Calculated properties

Within HSE06 hybrid DFT, Nb₄S₃Se₃ (space group Pm, no. 6) (1/1 superlattice) (remark: doubtful: the cell's symmetry or starting geometry may have kept it from a lower structure) is found to have a density of states within about 0.4 eV of the Fermi level of 0.326 states/eV per atom.
Within WC, Ti2Fe4AlGa (space group P4/mmm) (1 + 1 superlattice) is found to have a net moment of 0.1 μB/atom.